First-principles data

1. K2MgGeS4 (C2), (100) surface, 7.1 Å film: HSE06 conduction band minimum below the vacuum level 1.5 eV